Within r²SCANh, F9V2 (P1, triclinic) is found to have a total magnetic moment per atom of 0.09 μ_B/atom.
Ge3O12Sb4 (R3, rhombohedral) was studied in GGA-PBE, where its total magnetic moment per atom equals 0.00 μ_B/atom.
Within r²SCAN+rVV10, Ba4H2O5 (P-3m1, trigonal) is found to have a total magnetic moment per atom of 0.00 μ_B/atom.
Li2ZrS3 (C2/m) was studied in r²SCAN+D3, where its total magnetic moment per atom equals 0.00 μ_B/atom.
Mn2O7Se2 (Cm, monoclinic) was studied in r²SCAN+U+rVV10, where its total magnetic moment per atom equals 0.00 μ_B/atom.
CsCuMoSe4 (I-4, tetragonal) was studied in r²SCAN+rVV10, where its total magnetic moment per atom equals 0.00 μ_B/atom.
CuGaU (P63mc, hexagonal) was studied in r²SCAN, where its total magnetic moment per atom equals 0.00 μ_B/atom.
Within r²SCAN+U, Sr4Fe2Ga2O11 (Fmmm) (remark: the magnetic order is undecided) is found to have a total magnetic moment per atom of 0.42 μ_B/atom.
Within GGA-PBE, AgBaMg2 (Cmcm, orthorhombic) is found to have a total magnetic moment per atom of 0.00 μ_B/atom.
CoH7Li2 (Imm2, orthorhombic) was studied in r²SCAN, where its total magnetic moment per atom equals 0.00 μ_B/atom.
FeLiPt2 (I4/mmm, tetragonal) was studied in r²SCAN, where its total magnetic moment per atom equals 1.03 μ_B/atom.
Within r²SCAN, BiMn3N3Sr3 (Fmmm, orthorhombic) is found to have a total magnetic moment per atom of 0.00 μ_B/atom.
Cl6CuFeTl2 (Fm-3m, cubic) was studied in r²SCAN+U+rVV10, where its total magnetic moment per atom equals 0.00 μ_B/atom.
Sc3SbSe6 (C2/m) was studied in r²SCAN+rVV10, where its total magnetic moment per atom equals 0.00 μ_B/atom.
Within r²SCAN, CoTeY (F-43m, cubic) is found to have a total magnetic moment per atom of 0.00 μ_B/atom.
CNbW (P4/nmm, tetragonal) was studied in r²SCAN, where its total magnetic moment per atom equals 0.00 μ_B/atom.
Hg7MnO2 (C2/m, monoclinic) was studied in r²SCAN, where its total magnetic moment per atom equals 0.00 μ_B/atom.
Within r²SCAN, IrLi2Pb (F-43m, cubic) is found to have a total magnetic moment per atom of 0.00 μ_B/atom.
Within r²SCAN+rVV10, Zn(NO3)2·2H2O (P21/c, monoclinic) is found to have a total magnetic moment per atom of 0.00 μ_B/atom.
Within r²SCAN+rVV10, ArFe2F6 (Fd-3m) is found to have a total magnetic moment per atom of 0.00 μ_B/atom.
Within GGA-PBE, AlCeCu (P-62m, hexagonal) is found to have a total magnetic moment per atom of 0.22 μ_B/atom.
NdSb7Te2 (R-3m) was studied in r²SCAN+rVV10 (remark: 4f moments left out), where its total magnetic moment per atom equals 0.00 μ_B/atom.
Cl3Cs2I3Th (P1, triclinic) was studied in r²SCAN, where its total magnetic moment per atom equals 0.00 μ_B/atom.
Within r²SCAN+rVV10, NH4FeSe2 (C2/m) is found to have a total magnetic moment per atom of 0.00 μ_B/atom.